GeH4 adsorbed on (110) face of silicon in which every outermost atom carries one hydrogen atom (1.25 nm² surface unit cell) was studied in r2SCAN+rVV10 (remark: not checked against measurements), where its molecular adsorption energy (negative if bound) equals -0.15 eV. Within optB88-vdW//r2SCAN+rVV10, MoF6 adsorbed on a full inhibitor layer of butylphosphonic acid (bound by BuPO3H2 → PC4H10O3* + ½ H2; 5.6 per nm²) on TiN(100) (clean surface) (1.78 nm² surface unit cell) (remark: not checked against measurements; the adsorbed precursor is ionized, so this holds only at about one per cell) is found to have a molecular adsorption energy (negative if bound) of -1.16 eV. Within rev-vdW-DF2//r2SCAN+rVV10, bis(ethylcyclopentadienyl)ruthenium adsorbed on a full inhibitor layer of acetic acid (bound by AcOH + OH* → C2H3O2* + H2O; 3.4 per nm²), less one molecule per cell, on a-WO₃ with 4.1 OH/nm² (W native oxide model) (1.46 nm² surface unit cell) (remark: not checked against measurements; its electronic state is in doubt; one patch of a glass that a learned potential made) is found to have a molecular adsorption energy (negative if bound) of -0.88 eV. Within optB88-vdW//r2SCAN+rVV10, (cyclopentadienyl)tris(dimethylamido)hafnium adsorbed on a full inhibitor layer of pyrrole (bound by pyrrole → C4H4N* + ½ H2; 4.7 per nm²), less one molecule per cell, on clean W(110) (1.48 nm² surface unit cell) (remark: not checked against measurements) is found to have a molecular adsorption energy (negative if bound) of -1.32 eV. Within r2SCAN+rVV10, H2 adsorbed on a full inhibitor layer of methanethiol (bound by MeSH → CH3S* + ½ H2; 6.1 per nm²) on bare Cu(111) (1.48 nm² cell) (remark: this method missed its lab check on layers' densities and losses) is found to have a molecular adsorption energy (negative if bound) of -0.05 eV. MoO2Cl2 adsorbed on a full inhibitor layer of hexafluoroacetylacetone (enol) (bound by Hhfac + NH2* → C5HO2F6* + NH3; 1.7 per nm²), less one molecule per cell, on amorphous Si3N4 with 4.3 NH2 and 4.3 NH per nm² (1.16 nm² cell) was studied in r2SCAN+rVV10 (remark: not checked against measurements; one patch of a glass that a learned potential made; the slab has a lower form), where its molecular adsorption energy (negative if bound) equals -1.20 eV. Within rev-vdW-DF2//r2SCAN+rVV10, bis(ethylcyclopentadienyl)ruthenium adsorbed on a full inhibitor layer of pyridine (bound by pyridine → C5H4N* + ½ H2; 4.6 per nm²), less one molecule per cell, on clean Mo(110) (1.54 nm² surface unit cell) (remark: not checked against measurements) is found to have a molecular adsorption energy (negative if bound) of -0.80 eV. Within optB88-vdW//r2SCAN+rVV10, MoO2Cl2 adsorbed on a full inhibitor layer of hexafluoroacetylacetone (enol) (bound by Hhfac + OH* → C5HO2F6* + H2O; 2.7 per nm²), less one molecule per cell, on amorphous Al₂O₃ surface bearing 7.2 OH groups per nm² (1.11 nm² surface unit cell) (remark: not checked against measurements; one patch of a glass that a learned potential made; the slab has a lower form) is found to have a molecular adsorption energy (negative if bound) of -0.77 eV. Tricarbonyl(trimethylenemethane)ruthenium adsorbed on a full inhibitor layer of pentanenitrile (bound by BuCN → C5H8N* + ½ H2; 2.5 per nm²) on clean Ru(0001) (1.57 nm² surface unit cell) was studied in rev-vdW-DF2//r2SCAN+rVV10 (remark: not checked against measurements), where its molecular adsorption energy (negative if bound) equals -0.61 eV. Within r2SCAN+rVV10, MoCl5 adsorbed on a full inhibitor layer of butylphosphonic acid (bound by BuPO3H2 + OH* → PC4H10O3* + H2O; 3.4 per nm²) on amorphous SiO₂ surface bearing 4.1 OH groups per nm² (1.45 nm² surface unit cell) (remark: not checked against measurements; one patch of a glass that a learned potential made; the slab has a lower form) is found to have a molecular adsorption energy (negative if bound) of -0.80 eV. Within rev-vdW-DF2//r2SCAN+rVV10, tetraisopropoxohafnium adsorbed on amorphous MoO₃ with an OH density of 4.1 nm⁻², as a model of native Mo oxide (1.46 nm² surface unit cell) (remark: not checked against measurements; includes a rearrangement of the surface; one patch of a glass that a learned potential made) is found to have a molecular adsorption energy (negative if bound) of -1.70 eV. Within ωB97M-V//r2SCAN+rVV10, 1,2,4-triazole adsorbed on amorphous HfO₂ surface bearing 6.7 OH groups per nm² (1.19 nm² surface unit cell) (remark: not checked against measurements; one patch of a glass that a learned potential made) is found to have a molecular adsorption energy (negative if bound) of -1.59 eV. Bis(ethylcyclopentadienyl)ruthenium adsorbed on a full inhibitor layer of butylphosphonic acid (bound by BuPO3H2 + OH* → PC4H10O3* + H2O; 3.4 per nm²) on amorphous TiO2 with 4.1 OH per nm² (1.46 nm² cell) was studied in optB88-vdW//r2SCAN+rVV10 (remark: not checked against measurements; one patch of a glass that a learned potential made), where its molecular adsorption energy (negative if bound) equals -1.19 eV. HfCl4 adsorbed on a full inhibitor layer of butanethiol (bound by BuSH → C4H9S* + H*; 2.5 per nm²) on TiC(100) (clean surface) (1.21 nm² surface unit cell) was studied in optB88-vdW//r2SCAN+rVV10 (remark: not checked against measurements), where its molecular adsorption energy (negative if bound) equals -2.54 eV. MoO2Cl2 adsorbed on a full inhibitor layer of ethanol (bound by EtOH + OH* → C2H5O* + H2O; 4.5 per nm²), less one molecule per cell, on hydroxylated (1̄11) surface of monoclinic ZrO₂, with 4.5 bridging OH groups per nm² (1.33 nm² surface unit cell) was studied in HSE06-D3(BJ)//r2SCAN+rVV10 (remark: not checked against measurements; includes a rearrangement of the surface), where its molecular adsorption energy (negative if bound) equals -2.33 eV. GeCl4 adsorbed on bare Ge(100), with buckled dimers (p(2×2)) (1.28 nm² cell) was studied in HSE06-D3(BJ)//r2SCAN+rVV10 (remark: not checked against measurements), where its molecular adsorption energy (negative if bound) equals -0.66 eV. MoF6 adsorbed on bare C54-TiSi2(001) (1.57 nm² cell) was studied in optB88-vdW//r2SCAN+rVV10 (remark: not checked against measurements; a lower, reacted state exists; includes a rearrangement of the surface; the adsorbed molecule has a nearly broken bond; the slab has a lower form), where its molecular adsorption energy (negative if bound) equals -4.14 eV. Within r2SCAN+rVV10, tetrakis(ethylmethylamido)hafnium adsorbed on native cobalt oxide, modelled as wurtzite CoO(0001) with 5.7 bridging OH/nm² (1.40 nm² surface unit cell) (remark: not checked against measurements; includes a rearrangement of the surface) is found to have a molecular adsorption energy (negative if bound) of -2.51 eV. Within ωB97M-V//r2SCAN+rVV10, H2 adsorbed on a full inhibitor layer of (dimethylamino)trimethylsilane (bound by SiMe3(NMe2) + H* → SiC3H9* + C2H7N; 3.9 per nm²) on amorphous Ta₂O₅ surface bearing 4.7 OH groups per nm² (1.27 nm² surface unit cell) (remark: r2SCAN+rVV10 missed its lab check on layers' densities and losses; one patch of a glass that a learned potential made; the slab has a lower form) is found to have a molecular adsorption energy (negative if bound) of -0.09 eV.